Compound; Case; Theory; Remark; Result
amorphous In-Ga-Zn-O (In:Ga:Zn = 4:2:3); "O atom (bonded to 3 In and 1 Ga; 2.79 Å from the defect) at an O vacancy (charge +2; the missing O was bonded to 3 In and 1 Ga; nearest metals In at 2.0 Å, In at 2.4 Å, In at 2.7 Å, Ga at 2.9 Å and In at 3.2 Å)"; HSE06 on r2SCAN geometries; "such values missed their lab check; a learned potential made the glass"; nuclear quadrupole coupling constant C_Q of ¹⁷O -2.82 MHz
atomic oxygen adsorbed on copper (111); -; optB88-vdW//rev-vdW-DF2; the same calculation in rev-vdW-DF2 missed its lab check; ΔE_form (ref. H2O(g) and H2(g)) 0.60 eV
scission of AlH3I* into AlH3* and I* on γ-TiAl(110) terminated by Al; -; rev-vdW-DF2; -; "Al-I separation at the saddle point for the dissociating bond 3.05 Å; magnitude of the imaginary frequency at the transition state in the rigid-slab approximation 44 1/cm; total net Bader charge of the adsorbed species in the TS geometry -1.79 e; ΔE_ZPE‡ for the forward reaction -0.03 eV"
hydrogenated amorphous silicon carbide (SiC:H) with 42% H (modelled as Si40C44H60); one N2 molecule, at one cell's bottleneck, in a ring of 9 Si and 9 C atoms, centred 1.45 Å from the nearest atom of the undisturbed glass, closest contact N to H 1.95 Å, at the transition state; r2SCAN+rVV10; the glass is a bond-switching model; "total Bader charge of the molecule -0.12 e; bond length r of the molecule 1.120 Å; maximum atomic displacement of the glass 1.22 Å; strain energy of the glass network 0.92 eV"